Computed values

| crystal | symmetry | system | method | remark | result |
|---|---|---|---|---|---|
| sapphire (Al2O3) | - | Fe_i center, charge -1, spin 1/2, about C1 symmetry, nucleus: O with 3 Al at 1.73 to 1.87 Å, 2.77 Å from the atom with the most spin | r2SCAN on HSE06 geometries | this charge is never the stable one; the sign means little, as η is near 1 | ¹⁷O quadrupole coupling constant 1.70 MHz |
| baddeleyite-type HfO2 | - | Ti_Hf center, charge +1, spin 1/2, about C1 symmetry, nucleus: O with 1 Ti at 1.88 Å and 2 Hf at 2.16 to 2.21 Å, 2.6 Å from the atom with the most spin | r2SCAN on HSE06 geometries | - | ¹⁷O quadrupole coupling constant -1.92 MHz; net unpaired spin inside the atomic Voronoi polyhedron 0.103 electrons |
| α-quartz SiO2 | P3221, trigonal | vanadium incorporated on the Si sublattice, charge 0, spin 1/2, about C2 symmetry, nucleus: O with 2 Si at 1.61 to 1.62 Å, 3.55 Å from the atom with the most spin, mean of 2 alike | r2SCAN on HSE06 geometries | - | ¹⁷O quadrupole coupling constant -5.22 MHz; net unpaired spin inside the atomic Voronoi polyhedron 0.000 electrons |